Compound & Theory & Remark & Φ$_{m}$,vac (separated metal slab) [eV] & W$_{sep}$ (unrelaxed) [J m-2] \\
\hline
crystalline Cr–amorphous HfO$_{2}$ interface & r2SCAN & a learned potential made the glass & 4.811 & 3.022 \\